Calculated properties

* TiNiB (space group Cmcm, No. 63): r2SCAN mean imaginary part of the interband dielectric function from 800 to 2500 nm 24
* HfZrNiAs (space group P21/m): r2SCAN mean imaginary part of the interband dielectric function from 800 to 2500 nm 33
* Rh₅CuGa₄ (space group P4/mmm, No. 123): r2SCAN mean imaginary part of the interband dielectric function from 800 to 2500 nm 28
* ZrPt₇Si₂ (space group I4/mmm, No. 139): r2SCAN mean imaginary part of the interband dielectric function from 800 to 2500 nm 23
* Ca₂NbNi₃As₄ (space group P-4m2, No. 115): r2SCAN mean imaginary part of the interband dielectric function from 800 to 2500 nm 18
* Nb₂Ga₃Al₄ (space group C2/m, No. 12): r2SCAN mean imaginary part of the interband dielectric function from 800 to 2500 nm 20
* LiRh₂Si₂ (space group P4/mbm, No. 127): r2SCAN mean imaginary part of the interband dielectric function from 800 to 2500 nm 23
* ScIrAu₂ (space group P4/mmm, No. 123): r2SCAN mean imaginary part of the interband dielectric function from 800 to 2500 nm 19
* La₂Ni₃CuSb₄ (space group P-4m2, No. 115): r2SCAN mean imaginary part of the interband dielectric function from 800 to 2500 nm 30
* Sc₃SnTe₂ (space group C2/m, No. 12): r2SCAN+rVV10 mean imaginary part of the interband dielectric function from 800 to 2500 nm 8.8
* Pd₅Ag₅Au₂ (space group C2/m, No. 12): r2SCAN mean imaginary part of the interband dielectric function from 800 to 2500 nm 27
* Ti₃Ir₂Ge₃ (space group P-62m, No. 189): r2SCAN mean imaginary part of the interband dielectric function from 800 to 2500 nm 22
* ZrMnSn (space group P6₃/mmc, No. 194): r2SCAN mean imaginary part of the interband dielectric function from 800 to 2500 nm 27
* Sc₂AuN (space group Cmcm, No. 63): r2SCAN mean imaginary part of the interband dielectric function from 800 to 2500 nm 20
* CaPt₅P₂ (space group Immm, No. 71): r2SCAN mean imaginary part of the interband dielectric function from 800 to 2500 nm 31
* LaScPt₂Cu (space group I-4m2, No. 119): r2SCAN mean imaginary part of the interband dielectric function from 800 to 2500 nm 37
* In2Ta3Se6 (space group P-6m2): r2SCAN+rVV10 mean imaginary part of the interband dielectric function from 800 to 2500 nm 16
* NpSi (space group Cmcm, No. 63): r2SCAN mean imaginary part of the interband dielectric function from 800 to 2500 nm 32
* Ba₂MgRh₂ (space group Immm, No. 71): r2SCAN mean imaginary part of the interband dielectric function from 800 to 2500 nm 18
* Ba2MgIr2Ga (space group Ibam): r2SCAN mean imaginary part of the interband dielectric function from 800 to 2500 nm 24
* CaAuSi (space group Imm2): r2SCAN mean imaginary part of the interband dielectric function from 800 to 2500 nm 15
* HfTiBiAs (space group P-6m2, No. 187): r2SCAN mean imaginary part of the interband dielectric function from 800 to 2500 nm 33
* Ta₃PtN (space group Cmcm, No. 63): r2SCAN mean imaginary part of the interband dielectric function from 800 to 2500 nm 46
* SmCoSi₂ (space group Cmcm, No. 63): r2SCAN mean imaginary part of the interband dielectric function from 800 to 2500 nm 24
* Sc₂Zr₅Al (space group Amm2, No. 38): r2SCAN mean imaginary part of the interband dielectric function from 800 to 2500 nm 53
* TaNiPt (space group Ama2, No. 40): r2SCAN mean imaginary part of the interband dielectric function from 800 to 2500 nm 13
* CmCr2B6 (space group Immm): r2SCAN mean imaginary part of the interband dielectric function from 800 to 2500 nm 35
* Ta3C2 (space group P-3m1): r2SCAN mean imaginary part of the interband dielectric function from 800 to 2500 nm 34
* CaCu₄Au₈ (space group I4/mmm, No. 139): r2SCAN mean imaginary part of the interband dielectric function from 800 to 2500 nm 56
* ZrIn₂ (space group Cmmm, No. 65): r2SCAN mean imaginary part of the interband dielectric function from 800 to 2500 nm 31
* Y₂TaB₆ (space group P6/mmm, No. 191): r2SCAN mean imaginary part of the interband dielectric function from 800 to 2500 nm 10
* Lu₃Cu₄Ge₄ (space group Immm, No. 71): r2SCAN mean imaginary part of the interband dielectric function from 800 to 2500 nm 19